PBE gives orthorhombic TaNb2N3 (#65) (remark: doubtful: it includes the strain energy of another functional's geometry) a ΔE_f of -0.94 eV/atom.
revPBE predicts that monoclinic Ti3NiSi4 (#6) (remark: doubtful: it includes the strain energy of another functional's geometry) has a ΔE_f of -0.50 eV/atom.